First-principles data

LAK gives Pt5Bi8I3 in C2/m (r2SCAN structure, axes b < c < a) (remark: without dispersion, so weakly bound layers or chains may lie too far apart) a product ρλ of resistivity and mean free path (constant mean free path, from the conductivity's mean over directions) of 52.2 ×10⁻¹⁶ Ω m².
LAK gives HfRuSi in P-62m, No. 189 (r2SCAN-relaxed structure) a product ρλ of resistivity and mean free path (constant mean free path, along a) of 46.8 ×10⁻¹⁶ Ω m², a product ρλ of resistivity and mean free path (constant mean free path, along c) of 6.58 ×10⁻¹⁶ Ω m² and a product ρλ of resistivity and mean free path (constant mean free path, from the conductivity's mean over directions) of 15.4 ×10⁻¹⁶ Ω m².
PBEsol gives niccolite (nickel arsenide) (remark: not checked against measurements; the lattice has imaginary phonons at 295 K in one or more functionals) a product ρλ of resistivity and mean free path (constant mean free path, along a) of 8.21 ×10⁻¹⁶ Ω m², a product ρλ of resistivity and mean free path (constant mean free path, along c) of 7.61 ×10⁻¹⁶ Ω m² and a product ρλ of resistivity and mean free path (constant mean free path, averaged over directions) of 8.00 ×10⁻¹⁶ Ω m².
r²SCAN predicts that Lu5Pb3 in P63/mcm (r2SCAN structure) has a product ρλ of resistivity and mean free path (constant mean free path, along a) of 50.4 ×10⁻¹⁶ Ω m², a product ρλ of resistivity and mean free path (constant mean free path, along c) of 30.8 ×10⁻¹⁶ Ω m² and a product ρλ of resistivity and mean free path (constant mean free path, from the conductivity's mean over directions) of 41.5 ×10⁻¹⁶ Ω m².
LAK gives BaSb₃ in C2/m, No. 12 (DFT structure at the r2SCAN level, a axis longest and c shortest) (remark: without dispersion, so weakly bound layers or chains may lie too far apart; its Fermi surface is small, so slight doping could change this greatly) a product ρλ of resistivity and mean free path (constant mean free path, from the conductivity's mean over directions) of 162 ×10⁻¹⁶ Ω m².
TASK predicts that Heusler InMgNi₂ in Fm-3m, No. 225 (remark: not checked against measurements) has a product ρλ of resistivity and mean free path (constant mean free path) of 7.59 ×10⁻¹⁶ Ω m².
LAK gives CdLa₄Ru in F-43m, No. 216 (r2SCAN-relaxed structure) a product ρλ of resistivity and mean free path (constant mean free path) of 37.5 ×10⁻¹⁶ Ω m².
RPBE gives B₄Ti₃ in Immm, No. 71 (remark: not checked against measurements) a product ρλ of resistivity and mean free path (constant mean free path, along a) of 8.74 ×10⁻¹⁶ Ω m², a product ρλ of resistivity and mean free path (constant mean free path, along b) of 19.5 ×10⁻¹⁶ Ω m², a product ρλ of resistivity and mean free path (constant mean free path, along c) of 21.3 ×10⁻¹⁶ Ω m² and a product ρλ of resistivity and mean free path (constant mean free path, averaged over directions) of 14.1 ×10⁻¹⁶ Ω m².
r²SCAN predicts that Bi₂CuZr₆ in P-62m, No. 189 (r2SCAN-relaxed structure) has a product ρλ of resistivity and mean free path (constant mean free path, along a) of 48.4 ×10⁻¹⁶ Ω m², a product ρλ of resistivity and mean free path (constant mean free path, along c) of 8.85 ×10⁻¹⁶ Ω m² and a product ρλ of resistivity and mean free path (constant mean free path, from the conductivity's mean over directions) of 19.4 ×10⁻¹⁶ Ω m².
HSE06 predicts that LiRuGa2 in Fm-3m (r2SCAN structure) has a product ρλ of resistivity and mean free path (constant mean free path) of 8.71 ×10⁻¹⁶ Ω m².
LAK gives LuPd₂Si in Pnma, No. 62 (DFT structure at the r2SCAN level, a axis longest and c shortest) a product ρλ of resistivity and mean free path (constant mean free path, along a) of 35.3 ×10⁻¹⁶ Ω m², a product ρλ of resistivity and mean free path (constant mean free path, along b) of 17.8 ×10⁻¹⁶ Ω m², a product ρλ of resistivity and mean free path (constant mean free path, along c) of 46.2 ×10⁻¹⁶ Ω m² and a product ρλ of resistivity and mean free path (constant mean free path, from the conductivity's mean over directions) of 28.3 ×10⁻¹⁶ Ω m².
RPBE gives Ag₂GeLi in Fm-3m, No. 225 (remark: not checked against measurements) a product ρλ of resistivity and mean free path (constant mean free path) of 13.1 ×10⁻¹⁶ Ω m².